Computed values

the gas-phase ligand exchange MoCl5 + SiH2I2 → MoCl4I + SiH2ClI was studied in ωB97M-V//ωB97X-D3(BJ), where its Eckart tunneling factor at the highest transition state (100 °C) equals 1, its Eckart tunneling factor at the highest transition state (200 °C) equals 1, its Eckart tunneling factor at the highest transition state (300 °C) equals 1 and its Eckart tunneling factor at the highest transition state (400 °C) equals 1.
An O atom (bonded to 1 H at 0.97 Å and 3 Hf at 2.15 to 2.33 Å; bonded to the added H; 4.4 Å into the amorphous HfO2 from the interface) at interstitial H (charge +1; 4.6 Å into the amorphous HfO2 from the interface) in a stack of amorphous SiO2 capped with amorphous HfO2 was studied in HSE06 ΔSCF (remark: atoms' shifts narrowly missed their lab check; one small model of the interface), where its core-level O 1s binding-energy shift (relative to the mean line inside the amorphous HfO2 without the defect) equals 2.06 eV.
An In atom (bonded to 6 O; 3.25 Å from the defect) at interstitial H (charge -1; as a hydroxyl; nearest metals Ga at 2.4 Å, Ga at 2.5 Å, Ga at 2.5 Å, Ga at 2.7 Å and In at 3.3 Å) in amorphous In-Ga-Zn-O (In:Ga:Zn = 1:3:2) was studied in r2SCAN (remark: such values missed their lab check, which had only other elements; a learned potential made the glass; it may ionize in a larger cell; metals trap two of the electrons, and in HSE06 such forms are almost never as stable as charge +1), where its quadrupole coupling C_Q of ¹¹⁵In equals -267 MHz and its field-gradient asymmetry η equals 0.57.
an unsupported (101) nanosheet comprising 5 cationic layers of t-Hf0.5Zr0.5O2 (P42/nmc) (Miller indices referred to a 3.6 × 3.6 × 5.2 Å cell, alternating Hf and Zr planes, 6 H2O adsorbed per 45 Å² cell on each surface) was studied in one-shot HSE06 on r²SCAN+rVV10 orbitals and geometries (remark: not checked against measurements; some molecules are loosely bound and turn easily; sensitive to the arrangement of H), where its change in ionisation energy from the bare film (from the bulk band edge, mean of both faces) equals -1.91 eV.
Within r2SCAN, an O atom (bonded to 3 In and 1 Zn; 2.98 Å from the defect) at an O vacancy (charge 0; the missing O was bonded to 3 In and 1 Ga; nearest metals In at 2.2 Å, Ga at 2.2 Å, In at 2.4 Å, In at 2.8 Å and In at 3.0 Å) in amorphous InGaZnO4 of low density (5.53 g/cm³) (remark: not checked against measurements; a learned potential made the glass; with the core hole its sign may differ) is found to have an initial-state O 1s binding-energy shift (relative to its element's mean in the defect-free film) of 0.66 eV and an initial-state O 1s binding-energy shift (relative to the same atom without the defect) of 0.24 eV.
Within ωB97M-V//ωB97X-D3(BJ), gaseous GaMeF2 (name: difluoro(methyl)gallium) is found to have a change in the cation's energy on relaxing from the neutral's geometry of -1.06 eV.
SrTiO3 perovskite containing 1 titanium vacancy and 2 oxygen vacancies per 4 formula units (stress-free P1 structure, lowest-energy arrangement identified) was studied in HSE06 on r²SCAN+rVV10 geometries (remark: not checked against measurements), where its calculated band gap equals 3.88 eV.
Within transition-state theory on rev-vdW-DF2//r²SCAN+rVV10, the reaction O-H* + MoCl5 → O-MoCl4* + HCl at a full inhibitor layer of butylphosphonic acid (bound by BuPO3H2 + OH* → PC4H10O3* + H2O; 5.6 per nm²), less one molecule per cell, on Cu2O(100) with 5.6 bridging OH per nm² (a model of copper's native oxide) (1.43 nm² cell, gas at 10 Pa) (remark: not checked against measurements; a higher saddle may lie on the way; a surface atom is drawn up, over an unknown barrier; an unconfirmed saddle; the reference layer relaxed to a lower form; with estimated vibrations) is found to have a log10 of the reaction probability per collision (400 °C) of -9.4.
Within r²SCAN+rVV10, atomic Cl adsorbed on GaN(0001), with NH2 on three in four of the top Ga atoms and NH3 on the rest (coverage 0.95 per nm²) (remark: the slab has an unscreened polarization field) is found to have a net Bader charge on the adsorbate of -0.49 e, a vacuum level shift on adsorption of 0.97 eV and a magnitude of the adsorbate's Hirshfeld spin moment of 0.43 μB.
Within PBE0-D3(BJ)//ωB97X-D3(BJ), the product complex for the gas-phase silylation reaction InCl3 + Si2H6 → In(SiH3)Cl2 + SiH3Cl (S = 0) (remark: not checked against measurements) is found to have an enthalpy at 298 K relative to the separated reactants of -66.3 kJ/mol.
An O atom (bonded to 1 Ti at 1.98 Å and 2 Zr at 2.04 to 2.17 Å; 2.5 Å from the defect's centre; 1.9 Å into the monoclinic ZrO2(010) from the electrode's outer plane) at an O vacancy (2.0 Å into the monoclinic ZrO2(010) from the electrode's outer plane) in a stack of monoclinic ZrO2(010) between TiN(001) electrodes with 5.5 more O per nm² was studied in r²SCAN ΔSCF (remark: atoms' shifts narrowly missed their lab check; one small model of the interface; includes a wider rearrangement of the stack; atoms move off their sites; the defect has rebonded away from its first site), where its core-level O 1s binding-energy shift (relative to the same atom without the defect) equals 0.52 eV.
A surface Co atom (bonded to 7 Si, and to S of the adsorbate; 0.3 Å below the adsorbate-free surface's top heavy atom) beside intact adsorbed MeSH on Si-terminated bare CoSi2(111) surface (outermost trilayer Si-Co-Si) (adsorption density 0.91 nm⁻²) was studied in RPBE ΔSCF on r²SCAN+rVV10 geometries (remark: its lab check passed, but had no case like this), where its core-level Co 2p3/2 binding-energy shift (relative to the substrate's own line) equals -0.15 eV.
the reaction Ru(CH3C(CH)C(CH2)CH3)* → Ru* + CH3C(CH)C(CH2)CH3* on Ru/Si-terminated CsCl-type RuSi(110) was studied in harmonic transition-state theory on RPBE//rev-vdW-DF2 (remark: a much lower path may exist; an earlier saddle may be higher; only an estimate, as no saddle converged), where its log10 of the forward rate constant in s⁻¹ (200 °C) equals -7.6, its log10 of the forward rate constant in s⁻¹ (300 °C) equals -4.1, its log10 of the forward rate constant in s⁻¹ (400 °C) equals -1.7 and its log10 of the backward rate constant in s⁻¹ (300 °C, per site at unit coverages) equals 7.6.
Within r2SCAN, the point defect Ge_Al in L12 ScAl3 (space group Pm-3m, cubic) (remark: not checked against measurements) is found to have a relaxation volume of -0.9 Å³, a slope of the formation energy with tensile biaxial strain in the (001) plane (minimum over orientations) of 1 meV/%, a slope of the formation energy with tensile biaxial strain in the (001) plane (maximum over orientations) of 21 meV/%, a slope of the formation energy with tensile strain under uniaxial stress along [100] (minimum over orientations) of -8 meV/% and a slope of the formation energy with tensile strain under uniaxial stress along [100] (maximum over orientations) of 9 meV/%.
TiBr4(ads) → TiBr3(ads) + Br(ads) on C54-TiSi2(131) (Si/Ti termination, a < b < c) was studied in r²SCAN+rVV10//rev-vdW-DF2 (remark: this method puts whole depositions too far uphill), where its reaction energy (each species adsorbed separately) equals -0.89 eV.
Within rev-vdW-DF2, the reaction C2H5* → C2H4* + H* on Al/Co-terminated CoAl(110) is found to have a C-H distance in the transition state (breaking bond) of 1.44 Å, a magnitude of the transition state's imaginary frequency (rigid slab) of 744 cm-1, a net Bader charge on the adsorbate in the transition state of -0.58 e and a zero-point correction to the forward barrier of -0.10 eV.
Within r²SCAN-D4//PBE0-D3(BJ), the gas-phase reaction AlMe2(NHEt) → AlHMe2 + HN=CHMe (remark: not checked against measurements) is found to have a reaction enthalpy at 298 K of 188.9 kJ/mol.
Within transition-state theory on r²SCAN+rVV10, methanethiol adsorbed on amorphous Al2O3 with 7.2 OH per nm² (1.11 nm² cell) (remark: not checked against measurements; one patch of a glass that a learned potential made; the slab has a lower form) is found to have a Arrhenius activation energy of molecular desorption (250 °C) of 0.68 eV, a log10 of the prefactor of molecular desorption in s⁻¹ (250 °C) of 16.6, a log10 of the rate constant of molecular desorption in s⁻¹ (150 °C) of 8.5, a log10 of the rate constant of molecular desorption in s⁻¹ (250 °C) of 10.1, a log10 of the rate constant of molecular desorption in s⁻¹ (350 °C) of 11.1 and a log10 of the rate constant of molecular desorption in s⁻¹ (450 °C) of 11.9.
The point defect H_i in cubic CdS (space group F-43m, cubic) was studied in r²SCAN with HSE06 band edges (remark: a charge may not be stable; a further charge may be stable), where its highest stable charge equals 1 e and its lowest stable charge equals -1 e.
A nearest-neighbor As_Si–O_i pair in low quartz (SiO2) (charge 0, spin 1/2, about C1 symmetry, nucleus: Si with 4 O at 1.61 to 1.62 Å, 3.02 Å from the atom with the most spin) was studied in PBEsol on HSE06 geometries (remark: the isotropic part lacks core polarization), where its isotropic ²⁹Si hyperfine coupling a equals 0.16 MHz and its axial ²⁹Si hyperfine coupling b (A∥ = a + 2b) equals -0.41 MHz.
SiH(NMe2)3 adsorbed on bare Ni(111) (molecular adsorption, coverage 1.20 nm⁻²) was studied in r²SCAN+rVV10 (remark: this method missed its lab check; at best metastable, as a reacted form is lower in r2SCAN+rVV10), where its adsorption energy (negative if bound) equals -1.43 eV.
Within rev-vdW-DF2, the reaction AlCl2* + NiCl2* → AlCl3* + NiCl* on Al/Ni-terminated NiAl(110) (remark: this method missed its lab check; the saddle is only one stage's, and another may be higher; DFT didn't follow the whole path) is found to have an activation barrier from the separately adsorbed reactants of 0.31 eV.
the gas-phase reaction [ZnMe(OEt)]2 → 2 ZnMe(OEt) was studied in a collision-limit estimate on ωB97M(2)//PBE0-D3(BJ) (remark: not checked against measurements), where its log10 of an upper bound on the high-pressure rate constant in s⁻¹ (200 °C) equals 2.1, its log10 of an upper bound on the high-pressure rate constant in s⁻¹ (300 °C) equals 5.1 and its log10 of an upper bound on the high-pressure rate constant in s⁻¹ (400 °C) equals 7.2.
A nearest-neighbor Sc_Hf–H_i pair in monoclinic HfO2 (charge 0, C1 symmetry, local vibrational mode: the highest of 3, mainly a stretch of O-H) was studied in r2SCAN, where its share of the mode's kinetic energy (on the defect's H) equals 0.94 and its share of the mode's kinetic energy (on an O 0.98 Å from the defect's H) equals 0.06.